We ran PET-OMat-S (machine-learned potential) on ordered Cd0.25Hg0.75HBr (#1) (remark: doubtful: the cell and its end members may not have kept one structure) and found that its mixing enthalpy with respect to P1 HgHBr and P1 CdHBr is -21.71 meV/atom.